DFT results

When Ge-Ge bond cleavage in Ge(GeH₃)(OH)F-GeH₃ (a cluster model of germanium) by HF₂⁻ in aqueous solution (associative attack at 1 molar etchant, with 3 more water molecules included explicitly) is calculated with ωB97M-V/SMD//B3LYP-D4 (remark: this method missed its lab check; the vibrations don't confirm a saddle), the ΔE_elec of TS1 (Ge–F formation, 2 H transfers) vs. separated reactants is -26.1 kJ mol⁻¹.
When the aqueous cleavage of the Si-C bond of SiF3-CF3 (a cluster model of a low-k film, as made or after a plasma) by HF2⁻ (3 further explicit waters, etchant at 1 mol/L, associative path) is calculated with ωB97M-V/SMD//B3LYP-D4 (remark: this method missed its lab check; no saddle was found, so a constrained structure stands in for it), the electronic energy of the first transition state (Si-F bond formation) relative to the separated reactants is -20.9 kJ mol⁻¹.
We ran ωB97M-V/SMD//B3LYP-D4 on Ge–O bond cleavage in Ge(OH)₃-OH by HF with H₃O⁺ in aqueous solution (associative reaction path, 1 M etchant as a preformed complex, 3 added explicit waters) (remark: this method missed its lab check) and found that its ΔE_elec of TS1 (Ge–F formation, 2 H transfers) vs. separated reactants is -30.8 kJ mol⁻¹, its electronic energy of the intermediate adduct with respect to the isolated reactants is -78.1 kJ mol⁻¹ and its relative electronic energy of TS2 (Ge-O scission, separated reactants as zero) is -52.6 kJ mol⁻¹.
We ran ωB97M-V/SMD//B3LYP-D4 on HBr attack on a GaCl₂(H₂O)-NH₂ cluster representing GaN with Ga–N bond rupture in aqueous medium (3 additional explicit water molecules, 1 M preassociated etchant, incoming ligand binds to the metal first) (remark: this method missed its lab check; includes the metal's uptake of water; the metal may hold too few waters) and found that its electronic energy of the first transition state (Ga-Br bond formation) relative to the separated reactants is -56.4 kJ mol⁻¹ and its ΔE(TS2, Ga–N cleavage + H transfer) vs. separated reactants is -9.2 kJ mol⁻¹.